First-principles data

bare Mo(110) slab, reaction Hhfac → hfac* + H* (by O-H scission; Hhfac = hexafluoroacetylacetone (enol)), A = 1.12 nm² per cell; rev-vdW-DF2//r2SCAN+rVV10 (remark: not checked against measurements); reaction energy (from the separated reactants to the adsorbed products, with the surface annealed) -4.47 eV
elementary step BH2OH* + * → BH2* + OH* on W(110); RPBE//rev-vdW-DF2 (remark: not checked against measurements); reaction energy (each species adsorbed separately) -0.08 eV
elementary step cyclo[C(CHCH3)CHCHCHCH]* + O* -> cyclo[C(CHCH2)CHCHCHCH]* + OH* on the Ru(10-11) surface; optB88-vdW//rev-vdW-DF2 (remark: not checked against measurements); reaction energy (each species adsorbed separately) 0.16 eV
the reaction acac* + HCOOH* → Hacac* + HCOO* on Rh(211), Hacac: acetylacetone (enol), acac: acetylacetonate; r2SCAN+rVV10//rev-vdW-DF2 (remark: not checked against measurements; the slab's lower magnetic state isn't used); reaction energy (each species adsorbed separately) -0.63 eV
amorphous SiO2 with 4.1 OH per nm², reaction O-H* + SiH3Me → O-SiH2Me* + H2 (SiH3Me = methylsilane), 1.45 nm² cell; r2SCAN+rVV10 (remark: not checked against measurements; one patch of a glass that a learned potential made; the slab has a lower form); reaction energy (from the separated reactants to the adsorbed products) -1.14 eV; reaction energy (from the separated reactants to the separated products) -1.10 eV; desorption energy of the gaseous product 0.04 eV
H atom transfer from adsorbed AlH(CH3)Cl to the Al-terminated θ-CuAl2(001) surface, leaving Al(CH3)Cl*; RPBE//rev-vdW-DF2 (remark: this method puts whole depositions too far uphill); reaction energy (each species adsorbed separately) 0.19 eV
amorphous HfO2 surface with an OH density of 6.7 nm⁻², reaction O-H* + HfCp(NMe2)3 → O-Hf(C5H5)(NMe2)2* + HNMe2 (HfCp(NMe2)3 = (cyclopentadienyl)tris(dimethylamido)hafnium) at a full inhibitor layer of trichloro(propyl)silane (bound by Si(nPr)Cl3 + H* → SiC3H7Cl2* + HCl; 2.5 per nm²), less one molecule per cell,, A = 1.19 nm² per cell; HSE06-D3(BJ)//r2SCAN+rVV10 (remark: not checked against measurements; a surface atom is drawn up, over an unknown barrier; one patch of a glass that a learned potential made); reaction energy (from the separated reactants to the adsorbed products) -0.65 eV; reaction energy (from the separated reactants to the separated products) -0.20 eV
reaction Ni(dmap)2* → Ni(CH3N(CH3)CHCH(CH3)O)(dmap)* + H* on Si-terminated NiSi2(111), dmap: 1-dimethylamino-2-propoxide; optB88-vdW//rev-vdW-DF2 (remark: this method puts whole depositions too far uphill); reaction energy (each species adsorbed separately) -1.53 eV
bare TiN(100), reaction MoO2Cl2 → MoO2Cl* + Cl* at a full inhibitor layer of pyridine (bound by pyridine → C5H4N* + ½ H2; 4.5 per nm²), 1.78 nm² cell; r2SCAN+rVV10 (remark: not checked against measurements); reaction energy (from the separated reactants to the adsorbed products) -1.96 eV
dissociation of adsorbed SiH2SiH2 into 2 adsorbed SiH2 on Si-terminated IrSi(011) (lattice parameters b < a < c); rev-vdW-DF2 (remark: not checked against measurements; an adsorbate has partly split; a pose with a barely broken bond is lower); reaction energy (each species adsorbed separately) -0.88 eV
hydroxylated monoclinic ZrO2(-111) facet bearing 4.5 bridging OH groups per square nanometer, reaction O-H* + HfCl4 → O-HfCl3* + HCl at a full inhibitor layer of (dimethylamino)trimethylsilane (bound by SiMe3(NMe2) + H* → SiC3H9* + C2H7N; 3.0 per nm²), A = 1.33 nm² per cell; ωB97M-V//r2SCAN+rVV10 (remark: not checked against measurements; the separated products may be too high); reaction energy (from the separated reactants to the separated products) 1.83 eV
amorphous Si3N4 with 4.3 NH2 and 4.3 NH per nm², reaction N-H* + Ru(EtCp)2 → N-Ru(EtCp)* + EtCpH (Ru(EtCp)2 = bis(ethylcyclopentadienyl)ruthenium) at a full inhibitor layer of methanesulfonic acid (bound by MeSO3H + NH2* → CH3SO3* + NH3; 3.4 per nm²), 1.16 nm² cell; ωB97M-V//r2SCAN+rVV10 (remark: not checked against measurements; its edge-sharing tetrahedra may be unusually reactive; one patch of a glass that a learned potential made; the slab has a lower form); reaction energy (from the separated reactants to the adsorbed products) 2.70 eV; reaction energy (from the separated reactants to the separated products) 3.13 eV
the reaction Al(CH3)3Cl* → Al(CH3)3* + Cl* on Cu(111); rev-vdW-DF2 (remark: this method puts whole depositions too far uphill); reaction energy (each species adsorbed separately) -0.17 eV
TiF4* + AlI3* → AlFI3* + TiF3* step on the (110) surface of Al3Ti with Al termination; optB88-vdW//rev-vdW-DF2 (remark: this method puts whole depositions too far uphill); reaction energy (each species adsorbed separately) 1.19 eV
SiBrN(CH3)2* → N(CH3)2* + SiBr* on hex. MoSi2(10-11) (Si-term.); RPBE//rev-vdW-DF2 (remark: not checked against measurements); reaction energy (each species adsorbed separately) -0.24 eV
Si(111), with one Cl on each top Si atom, etch step (*Si)SiCl3 → *SiCl + SiCl2(g) (SiCl2 leaving; once the site has reacted with 2 HCl), 1.15 nm² cell; HSE06-D3(BJ)//r2SCAN+rVV10 (remark: not checked against measurements; includes the strain of a crowded layer); reaction energy (to the adsorbed products, before desorption) 0.13 eV
reaction cyclo[CH2CHCHCHCHCH]* → C6H6* + H* on Ru/Si-terminated CsCl-type RuSi(110); RPBE//rev-vdW-DF2 (remark: not checked against measurements); reaction energy (each species adsorbed separately) -0.05 eV
reaction of adsorbed TiHBr3 with adsorbed H to give adsorbed TiBr3 and adsorbed H2 on Al-terminated γ-TiAl(110); r2SCAN+rVV10//rev-vdW-DF2 (remark: this method puts whole depositions too far uphill; the energy of spin polarization is rev-vdW-DF2's; the slab's lower magnetic state isn't used); reaction energy (each species adsorbed separately) 1.20 eV
amorphous Al2O3 surface with an OH density of 7.2 nm⁻², reaction O-H* + MoCl5 → O-MoCl4* + HCl at a full inhibitor layer of aniline (bound by aniline + OH* → C6H6N* + H2O; 4.5 per nm²), less one molecule per cell,, A = 1.11 nm² per cell; optB88-vdW//r2SCAN+rVV10 (remark: not checked against measurements; a surface atom is drawn up, over an unknown barrier; one patch of a glass that a learned potential made; the slab has a lower form); reaction energy (from the separated reactants to the adsorbed products) 0.53 eV; reaction energy (from the separated reactants to the separated products) 0.37 eV
CH3C(ads) → CH2C(ads) + H(ads) on Si-terminated TaSi2(10-12); optB88-vdW//rev-vdW-DF2 (remark: not checked against measurements); reaction energy (each species adsorbed separately) 0.19 eV
CH3CC(ads) → CH2CC(ads) + H(ads) on Si-terminated NbSi2(10-12); optB88-vdW//rev-vdW-DF2 (remark: not checked against measurements); reaction energy (each species adsorbed separately) 0.32 eV
reaction Ir(CH3C(O)CC(CH3)O)(acac)2* → Ir(acac)2* + CH3C(O)CC(CH3)O* on Ir(211), acac: acetylacetonate; RPBE//rev-vdW-DF2 (remark: this method puts whole depositions too far uphill); reaction energy (each species adsorbed separately) -2.61 eV